Simulation summary

Compound  System  Functional  Remark  Adsorbate–substrate bond distance d(F–Cu) [Å]  Perpendicular height above the outermost heavy atom of the adsorbate-free substrate [Å]
bare Cu₂O(111) surface  F atom (bonded to Cu of the surface) of reacted HF (split into F (on Cu) and H (on O)), surface coverage 0.81 nm⁻²  r2SCAN+rVV10  another termination may be more stable; the surface is metastable, as it has a lower form; includes a rearrangement of the slab; other products may be lower  1.79  0.9